Calculated properties

r²SCAN+rVV10 run on borophosphosilicate glass (BPSG) with 3 B and 2 P atoms per 14 Si atoms (Si28B6P4O75 cell), reaction B-O + HF → B-F + H-O of one molecule with one B-O bond, transition state of attack on B bonded to 3 O at one representative 1.36 Å bond, leaving O bonded to 1 B and 1 Si, 124° bond angle at that O (remark: the glass is a bond-switching model; the attacked bond doesn't fully break) finished: imag. freq. (rest of host fixed) = 854 cm-1, distance between the attacked B and the leaving O = 1.53 Å, r(B_attacked–F_molecule) = 1.74 Å, distance of the transferred hydrogen atom from the molecule's fluorine atom = 1.18 Å, r(leaving O···transferred H) = 1.20 Å
r²SCAN+rVV10 run on Si36N22C28H54 model of a-SiCN:H at 39 at% H, reaction Si-H + CH3OH → Si-OCH3 + H2 of one molecule with one Si-H bond, at one 1.5 Å bond picked for a low transition state, with the attacked Si bonded to 2 H, 1 N and 1 C, and the leaving H to 1 Si, at the transition state (remark: the glass is a bond-switching model) finished: imag. freq. (rest of host fixed) = 945 cm-1, distance between the attacked Si and the leaving H = 1.82 Å, r(Si_attacked–O_molecule) = 1.86 Å, distance of the transferred hydrogen atom from the molecule's oxygen atom = 1.10 Å, internuclear distance r between the leaving and transferred H atoms = 1.18 Å
r²SCAN+rVV10 run on Si46N32C26H28 model of a-SiCN:H at 21 at% H, reaction Si-N + NH3 → Si-NH2 + H-N of one molecule with one Si-N bond, at one 1.73 Å bond picked as typical, with the attacked Si bonded to 1 H, 2 N and 1 C, and the leaving N to 3 Si at angles of 123° and 126° to the bond, at the transition state (remark: the glass is a bond-switching model; the attacked bond doesn't fully break) finished: imag. freq. (rest of host fixed) = 1040 cm-1, distance between the attacked Si and the leaving N = 1.93 Å, r(Si_attacked–N_molecule) = 1.86 Å, distance of the transferred hydrogen atom from the molecule's nitrogen atom = 1.28 Å, r(leaving N···transferred H) = 1.22 Å
r²SCAN+rVV10 run on glassy SiO2, reaction Si-O + H2S → Si-SH + H-O of one molecule with one Si-O bond, transition state for one 1.63 Å Si–O bond chosen for a low TS energy, attacked Si bonded to 4 O, leaving O bonded to 2 Si with a bond angle of 117° (remark: a learned potential made the glass) finished: imag. freq. (rest of host fixed) = 886 cm-1, distance between the attacked Si and the leaving O = 1.84 Å, r(Si_attacked–S_molecule) = 2.36 Å, distance of the transferred hydrogen atom from the molecule's sulfur atom = 1.60 Å, r(leaving O···transferred H) = 1.23 Å
r²SCAN+rVV10 run on OSG (SiCOH) with a Si-CH2-Si to Si-O-Si ratio of 1:3 (Si32C16O48H32 cell), reaction Si-C + NH3 → Si-NH2 + H-C of one molecule with one Si-C bond, transition state for one representative 1.85 Å Si–C bond, attacked Si coordinated by 2 O and 2 C, leaving C by 2 H and 2 Si at 110°, 110° and 111° to that bond (remark: the glass is a bond-switching model) finished: imag. freq. (rest of host fixed) = 1134 cm-1, distance between the attacked Si and the leaving C = 2.29 Å, r(Si_attacked–N_molecule) = 1.86 Å, distance of the transferred hydrogen atom from the molecule's nitrogen atom = 1.35 Å, r(leaving C···transferred H) = 1.30 Å
r²SCAN+rVV10 run on amorphous SiC:H with a hydrogen content of 42 at.% (simulation cell Si40C44H60), reaction Si-Si + NH3 → Si-NH2 + H-Si of one molecule with one Si-Si bond, at one 2.39 Å bond picked for a low transition state, with the attacked Si bonded to 2 C and 2 Si, and the leaving Si to 1 H, 2 C and 1 Si at angles of 98°, 116° and 116° to the bond, at the transition state (remark: the glass is a bond-switching model) finished: imag. freq. (rest of host fixed) = 134 cm-1, attacked silicon to leaving silicon distance = 3.23 Å, r(Si_attacked–N_molecule) = 1.88 Å, distance of the transferred hydrogen atom from the molecule's nitrogen atom = 1.06 Å, r(leaving Si···transferred H) = 2.21 Å
r²SCAN+rVV10 run on glassy CaMgSi2O6, reaction Ca-O + H2O → Ca-OH + H-O of one molecule with one Ca-O bond, at one 2.36 Å bond picked as typical, with the attacked Ca bonded to 6 O, and the leaving O to 1 Si, 1 Mg and 1 Ca at angles of 104° and 129° to the bond, at the transition state (remark: a learned potential made the glass; other bonds change too; the attacked bond doesn't fully break) finished: imag. freq. (rest of host fixed) = 82 cm-1, distance between the attacked Ca and the leaving O = 2.61 Å, r(Ca_attacked–O_molecule) = 2.32 Å, distance of the transferred hydrogen atom from the molecule's oxygen atom = 2.06 Å, r(leaving O···transferred H) = 1.01 Å
r²SCAN+rVV10 run on OSG network (SiCOH) of composition Si30C10O55H30 with a third as many CH3 groups as silicon atoms, reaction Si-O + HF → Si-F + H-O of one molecule with one Si-O bond, at one typical 1.62 Å bond of the attacked SiO4 unit, leaving O shared by 2 Si with a bond angle of 132°, transition-state values (remark: the glass is a bond-switching model; the highest of 2 saddles) finished: imag. freq. (rest of host fixed) = 354 cm-1, distance between the attacked Si and the leaving O = 1.79 Å, r(Si_attacked–F_molecule) = 1.93 Å, distance of the transferred hydrogen atom from the molecule's fluorine atom = 1.30 Å, r(leaving O···transferred H) = 1.09 Å